rocksalt barium polonide by r2SCAN+rVV10 → lattice thermal conductivity in its best direction at 300 K by the Boltzmann equation in r2SCAN 6.48 W/(m K)
K3GaTe3 in P21/c by r2SCAN → lattice thermal conductivity in its best direction at 300 K by the Boltzmann equation in r2SCAN 0.48 W/(m K)